| Formula | Symmetry | Case | Functional | Remark | CBM effective mass [m_0] |
|---|---|---|---|---|---|
| orthorhombic Ba$_{2}$In$_{2}$O$_{5}$ | Ima2 | ε$_{biax}$ = +0.5% in the (001) plane | PBEsol | - | 0.24 |
| trigonal BaPb$_{2}$Te$_{3}$ | P$\bar{3}$m1 | ε$_{biax}$ = +0.5% in the (0001) plane | rMS-RPBEl | - | 0.20 |
| monoclinic BaSr$_{2}$Mg$_{3}$O$_{6}$ | C2 | [100]–[010] shear strain: +3% | vdW-DF2 | - | 0.40 |
| monoclinic CF$_{4}$ | C2/c | - | vdW-DF-cx | - | 3.02 |
| tetragonal ZnLuAlTe$_{4}$ | I$\bar{4}$ | - | AM05 | - | 0.42 |
| SrZrSO6 | P312 | - | LDA | - | 0.60 |
| trigonal CaBAsO$_{5}$ | P3$_{1}$21 | - | LAK | - | 0.51 |
| ilmenite-type LiNbO3 | R-3 | - | PBEsol | doubtful | 2.28 |
| rhombohedral BaSrSbCl | R3m | - | r²SCAN+rVV10+SOC | - | 0.42 |
| tetragonal Pb$_{3}$GeS$_{2}$SeTe | I4mm | - | r2SCAN | - | 1.08 |
| rhombohedral ScGaB$_{2}$O$_{6}$ | R$\bar{3}$ | - | HSE06 | - | 1.60 |
| CdZnS2 | P3m1 | -2% biaxial strain in the (0001) plane | PBEsol | - | 0.14 |